* HT-clinoenstatite MgSiO3 (001) surface, t_film = 7.4 Å: PBEsol+D3(BJ) electron affinity 3.36 eV
* Pb3SSe2 (100) surface (Immm), t_film = 8.5 Å: PBEsol ionization energy 4.63 eV
* CSi3 (P2/m): PBE density 2.637 g/cm³, mean distance to the nearest neighbour 1.959 Å, lattice constant a 5.841 Å, lattice constant b 3.408 Å, lattice constant c 6.092 Å, β of the conventional cell 91.73 °
* InAlN2 (P3m1): r²SCAN volume 12.9 Å³ per atom
* α-NaFeO2-type KBiS2 (11-20) surface, t_film = 8.2 Å: PET-MAD-S 1.6+D3(BJ) (machine-learned potential) surface energy 0.46 J/m²
* ordered CdTe0.25S0.75 (P-43m), Br replacing S, 1-in-12 replacement: r²SCAN lattice constant a 6.101 Å, mean distance from the doped site to its 4 nearest neighbours 2.923 Å, change in volume per atom 2.477 %
* GaInO3 (R3), Zn replacing In (3-fold site), 12.5% Zn doping: r2SCAN+D4 net spin moment of the cell 1 μB, largest spin moment on one atom 0.104 μB
* BiSb3Se3Te3 (Cm), neutral Te vacancy (site 3 of 3), 30-atom cell, from the pure elements: r2SCAN+D4 (remark: doubtful: it includes the strain energy of another functional's geometry) formation energy 1.66 eV